First-principles data

Task: estimate the GGA-PBEsol result for the Rh_{Na}× defect in O3-NaRhO₂ (under -3% of biaxial strain in the (0001) plane, 28-atom cell).
Answer: net spin moment of the cell 2 μB and largest spin moment on one atom 1.386 μB

Task: estimate the HSE result for a two-dimensional crystal of GeSb₂S₂Te₂ in R3m (2 layers) (remark: doubtful: the step to a band edge, which was taken from another method's bands, may not hold here).
Answer: calculated band gap 0.00 eV

Q: What does DFT-LDA give for the O_{N} defect (site 3 of 4) in ScInN₂ in P2/m (1 in 12) (remark: doubtful: it includes the strain energy of another functional's geometry)?
A: The substitution energy is -2.20 eV.

Task: estimate the r²SCAN result for the (100) surface of rutile GeO2 in P42/mnm (13.3 Å film).
Answer: surface energy 1.19 J/m²

Task: estimate the GGA-PBE result for the (001) surface of rutile VO2 in P42/mnm (7.1 Å film).
Answer: mean distance to the nearest neighbour 1.836 Å, distance between the film's outermost nuclei 5.667 Å and shortest distance between two atoms 1.772 Å

Q: What does GGA-PBEsol give for a (110)-oriented RhPt surface in P4/mmm (7.7 Å film)?
A: The work function is 5.47 eV.

Task: estimate the r²SCAN result for the V_{In}× defect (site 1 of 4) in In₂GaN₃ in P3m1 (36-atom cell).
Answer: net spin moment of the cell 3 μB and largest spin moment on one atom 0.521 μB

Q: What does HSE give for HfZrV2S8 in P1 (remark: doubtful: it includes the strain energy of another functional's geometry)?
A: The energy of mixing from HfVS4 and ZrVS4 in the Pc structure is -0.074 meV/atom.

Task: estimate the GGA-PBEsol result for a (110) film of InSb (about 12 Å thick, with Bi for the outermost Sb).
Answer: calculated band gap 0.46 eV

Q: What does MACE-MPA-0+D3(BJ) (machine-learned potential) give for YScAl₂N₄ in R-3m (remark: without LO-TO splitting)?
A: The highest zone-center phonon frequency is 689 cm⁻¹.

Q: What does MS2 give for ScIn3N4 in Pm-3m?
A: The volume is 12.3 Å³ per atom.

Q: What does GGA-PBE give for a (010)-oriented WGeSi surface in Cmcm (16.1 Å film)?
A: The mean distance to the nearest neighbour is 2.617 Å, the distance between the film's outermost nuclei is 15.35 Å and the shortest distance between two atoms is 2.486 Å.

Q: What does r²SCAN give for the V_{Ta}× defect in TaWS₂Se₂ in P3m1 (24-atom cell, from the pure elements) (remark: doubtful: it includes the strain energy of another functional's geometry)?
A: The formation energy is 4.36 eV.

Q: What does GGA-PBEsol give for a (010)-oriented InGaN₂ surface in Pmc2₁ (11.7 Å film)?
A: The ionization potential is 5.15 eV.

Task: estimate the DFT-LDA result for a sheet of WMoTe4 in Pmn21 (2 layers).
Answer: work function 4.62 eV

Task: estimate the GGA-PBE result for Pb₄Hf₂ZrSnO₁₂ in Amm2.
Answer: mean electron effective mass 0.32 electron masses